Computed values

1. MnPt8 (#139), neutral Mn_Pt (next to 2 Mn and 10 Pt), 27-atom cell, Pt-rich: DFT-PBEsol formation energy 0.51 eV
2. MoTaW6 (#123): DFT-r2SCAN lattice constant a 4.492 Å, lattice constant c 6.374 Å
3. PdCuAl2 (P4/mmm), Pt substituting for Cu, 1 in 8: DFT-r2SCAN lattice constant a 4.247 Å, lattice constant c 3.036 Å, mean distance from the doped site to its 8 nearest neighbours 2.626 Å, change in volume per atom 0.669 %
4. In2S3 (#36), sheet, 1 layer: rVV10 (remark: doubtful) hole mass (harmonic mean over directions) 1.460 m_e